Simulation summary

1. O1 Pb1 (P2₁2₁2₁): r²SCAN electron mass (along c) 0.47 m_e, electron mass (along b) 0.63 m_e, electron mass (along a) 0.93 m_e
2. Li4 Np3 Se8 (R3̄m): r2SCAN+rVV10 electron mass (in the ab plane) 17 m_e
3. SrSnV2O8 (P-3m1): r²SCAN electron mass (in the ab plane) 2.2 m_e, electron mass (along c) 36 m_e
4. C₃H₆MnN₄O₄ (Pca2₁): r2SCAN+rVV10 electron mass (along c) 3.8 m_e, electron mass (along a) 6.7 m_e, electron mass (along b) 8.4 m_e
5. Mo1 O6 Sb1 Sr1 (P3̄1c): r2SCAN+U electron mass (in the ab plane) 4.9 m_e
6. CdZnS2 (Pmc21): r²SCAN electron mass (along c) 0.18 m_e, electron mass (along b) 0.19 m_e, electron mass (along a) 0.19 m_e
7. C₂₀H₃₀Cl₂O₂P₂Pt (P1̄): r2SCAN+rVV10 electron mass (at 14° from the normal to the bc plane) 2.5 m_e, electron mass (at 9° from c) 4.0 m_e, electron mass (at 6° from the normal to the ac plane) 17 m_e
8. Al4 Ca3 Co1 O10 (Pca2₁): r2SCAN+U electron mass (along c) 0.71 m_e, electron mass (along a) 0.72 m_e, electron mass (along b) 0.77 m_e